crystal  space group  experiment  functional  remark  formation energy per atom [eV per atom]
Au3 Rb5  P3m1  -  PET-OMAD-S (machine-learned potential)  -  -0.01
B1 Ga2 In1 N4  Pm  -  PET-OMAD-S (machine-learned potential)  -  -0.41
Hf1 Ru8 Sc3  R3m  -  DFT (LDA)  -  -0.33
Al4 O9 V2  Pbam  -  PBE+U  -  -2.95
O6 Pb2 Sn1 Ti1  P4mm  -  vdW-DF-cx  doubtful: it includes the strain energy of another functional's geometry  -2.10
Ag3 O3 Sb1  R3c  -  MACE-MPA-0 (machine-learned potential)  -  -0.63
ordered InAs0.5Sb0.5  P3m1  -  DFT-PBEsol  -  -0.10
Ga1 In1 Lu2 O6  P-3m1  -  MACE-MPA-0 (machine-learned potential)  -  -2.59
Cd1 O3 Sn1  R3m  -  DFT-PBEsol  -  -1.28
C6 Ge1 Si5  P3m1  -  DFT-PBEsol  -  -0.16
t-HfO2  -  HfO2 (phase not stated): formation enthalpy -1113 kJ/mol, or -3.845 eV/atom (298 K)  MACE-MPA-0+D3(BJ) (machine-learned potential)  -  -3.77
Ag2 Ga2 Se3 Te1  P3m1  -  rev-vdW-DF2  -  -0.02